Simulation summary

## (110)-oriented B3 magnesium selenide surface, 8.4 Å film
PBEsol+D3 results
ionization energy: 6.39 eV